First-principles data

orthorhombic Sn2VNbO8 (Immm, No. 71) by LAK (remark: doubtful: it includes the strain energy of another functional's geometry) => mixing energy relative to VSn3O8 and Nb3VO8 in the Immm structure -40.23 meV/atom